Simulation summary

compound  space group  functional  atomic volume [Å3/atom]
tetragonal Zr2Sn2FeNi  P42_12, No. 90  DFT (PBEsol)  17.3